DFT results

α-Al<sub>2</sub>O<sub>3</sub>, substitutional Na impurity at the Al site (Na<sub>Al</sub>), charge +1, spin 3/2, about C3 symmetry, nucleus: Al with 6 O at 1.78 to 2.03 Å, 1.96 Å from the atom with the most spin, mean of 3 alike | PBEsol on HSE06 geometries (remark: the ground state is unsure; the isotropic part lacks core polarization) | isotropic ²⁷Al hyperfine coupling a: -4.74 MHz | axial ²⁷Al hyperfine coupling b (A∥ = a + 2b): 0.22 MHz
wurtzite AlN in No. 186, vacancy-Hf pair (v<sub>Al</sub>–Hf<sub>Al</sub>), charge 0, spin 1, about Cs symmetry, nucleus: Al with 4 N at 1.87 to 1.89 Å, 1.87 Å from the atom with the most spin, mean of 2 alike, the higher in isotropic coupling's size of 2 such | DD-PBE0 on HSE06 geometries (remark: the isotropic part lacks core polarization) | isotropic ²⁷Al hyperfine coupling a: -14.8 MHz | axial ²⁷Al hyperfine coupling b (A∥ = a + 2b): 0.56 MHz